According to BEEF-vdW, Y3Pt2Ni [P2_1/m] has a near-Fermi-level density of states (DOS, window half-width ≈ 0.4 eV) of 0.657 states/eV per atom. According to PBEsol, niobium incorporated on the uranium sublattice (Nb_U) in UGeTe [I4/mmm] (25% Nb) has a near-Fermi-level density of states (DOS, window half-width ≈ 0.4 eV) of 1.635 states/eV per atom, a spin polarisation of the electronic states near the Fermi level of 68.13 %, a net spin magnetic moment per cell of 5.969 μB and a maximum site-projected spin moment of 1.786 μB. According to r2SCAN, a neutral Gd vacancy in GdCu2O4 [I41/a] (28-atom cell) has a near-Fermi-level density of states (DOS, window half-width ≈ 0.4 eV) of 0.272 states/eV per atom, a spin polarisation of the electronic states near the Fermi level of 29.86 %, a net spin magnetic moment per cell of 21.95 μB and a maximum site-projected spin moment of 6.945 μB. At the rVV10 level, Sr2Pd2Au2As2BiSb [Imma] shows a near-Fermi-level density of states (DOS, window half-width ≈ 0.4 eV) of 0.427 states/eV per atom. At the HSE06 level, neutral zinc on the iron site (Zn_Fe) in Fe2ZnAl [P4/mmm] (32-atom cell) shows a near-Fermi-level density of states (DOS, window half-width ≈ 0.4 eV) of 0.275 states/eV per atom, a spin polarisation of the electronic states near the Fermi level of -24.33 % and a maximum site-projected spin moment of 3.037 μB. At the LDA level, a neutral C interstitial in Ca2ZnGa7 [P-4m2] (30-atom cell) shows a near-Fermi-level density of states (DOS, window half-width ≈ 0.4 eV) of 0.266 states/eV per atom. At the PBEsol level, a neutral Ge vacancy (next to 1 Ge and 4 Ru) in La2Ru3RhGe4 [P-4m2] (30-atom cell) shows a near-Fermi-level density of states (DOS, window half-width ≈ 0.4 eV) of 0.593 states/eV per atom. At the vdW-DF3-opt1 level, Al substituting for Zn in Pd8Zn2P [P4/mmm] (1 in 8) shows a near-Fermi-level density of states (DOS, window half-width ≈ 0.4 eV) of 0.676 states/eV per atom. According to r2SCAN, tin incorporated on the magnesium sublattice (Sn_Mg) (next to 2 Ca and 10 Mg) in CaMg14Hf [P-6m2] (1 in 28) has a near-Fermi-level density of states (DOS, window half-width ≈ 0.4 eV) of 0.491 states/eV per atom. At the MS0 level, iron incorporated on the manganese sublattice (Fe_Mn) (8-fold site) in Ti2WMn3 [P4/mmm] (16.7% Fe) (remark: doubtful: the average over energy may be far from the value at the Fermi level itself, and can even change the other way) shows a near-Fermi-level density of states (DOS, window half-width ≈ 0.4 eV) of 0.358 states/eV per atom. According to r2SCAN, Nb4CuSi [P4/mcc] has a near-Fermi-level density of states (DOS, window half-width ≈ 0.4 eV) of 0.832 states/eV per atom. At the HSE03 level, a neutral Ta interstitial in TaSnPt2Se8 [Pm] (24-atom cell) shows a near-Fermi-level density of states (DOS, window half-width ≈ 0.4 eV) of 0.246 states/eV per atom. At the PBEsol level, LaMn2B2 [Fmmm] shows a near-Fermi-level density of states (DOS, window half-width ≈ 0.4 eV) of 0.777 states/eV per atom, a spin polarisation of the electronic states near the Fermi level of -8.93 % and a maximum site-projected spin moment of 1.390 μB. At the r2SCAN+SOC level, Pt substituting for Rh in Zr4RhCu3 [R-3m] (1 in 4) shows a near-Fermi-level density of states (DOS, window half-width ≈ 0.4 eV) of 0.833 states/eV per atom. At the r2SCAN level, neutral palladium on the silicon site (Pd_Si) (next to 1 Ir, 4 Ni and 4 Pd) in IrPdNi2Si2 [P4mm] (24-atom cell) shows a near-Fermi-level density of states (DOS, window half-width ≈ 0.4 eV) of 0.635 states/eV per atom. At the BEEF-vdW level, Pd5Sn [Cmme] shows a near-Fermi-level density of states (DOS, window half-width ≈ 0.4 eV) of 0.793 states/eV per atom. At the LDA level, the neutral tellurium self-interstitial (Te_i) in Hf2TaSe3Te3 [P3m1] (36-atom cell) (remark: doubtful: a reported test of magnetic order or of stability may not show what is said of it) shows a near-Fermi-level density of states (DOS, window half-width ≈ 0.4 eV) of 0.331 states/eV per atom. According to SOGGA, Li4MgCdCo2N4 [Pm] (remark: not the ground state) has a near-Fermi-level density of states (DOS, window half-width ≈ 0.4 eV) of 0.441 states/eV per atom, a spin polarisation of the electronic states near the Fermi level of -25.04 % and a maximum site-projected spin moment of 1.860 μB. At the GFN1-xTB (tight binding) level, fluorine incorporated on the oxygen sublattice (F_O) in corundum-type Ti2O3 [R-3c] (16.7% F) shows a near-Fermi-level density of states (DOS, window half-width ≈ 0.4 eV) of 1.890 states/eV per atom. At the SCAN+rVV10 level, cadmium incorporated on the iron sublattice (Cd_Fe) in hexagonal Fe3Sn (1 in 18) shows a near-Fermi-level density of states (DOS, window half-width ≈ 0.4 eV) of 0.562 states/eV per atom, a spin polarisation of the electronic states near the Fermi level of -35.46 %, a net spin magnetic moment per cell of 45.73 μB and a maximum site-projected spin moment of 2.786 μB. According to r2SCAN, Ti2NbMn3 [P4/mmm] (remark: doubtful) has a near-Fermi-level density of states (DOS, window half-width ≈ 0.4 eV) of 0.689 states/eV per atom, a spin polarisation of the electronic states near the Fermi level of -49.14 % and a maximum site-projected spin moment of 2.907 μB. According to PBEsol, Ti2MnSe6 [C2/m] has a near-Fermi-level density of states (DOS, window half-width ≈ 0.4 eV) of 0.429 states/eV per atom, a spin polarisation of the electronic states near the Fermi level of -6.21 % and a maximum site-projected spin moment of 2.801 μB. At the HSE06 level, Pd2CuSn [P4/mmm] shows a near-Fermi-level density of states (DOS, window half-width ≈ 0.4 eV) of 0.394 states/eV per atom. According to HSE06, Si substituting for C (site 8 of 8) in Ta5Ti3C8 [R3m] (12.5% Si) has a near-Fermi-level density of states (DOS, window half-width ≈ 0.4 eV) of 0.299 states/eV per atom.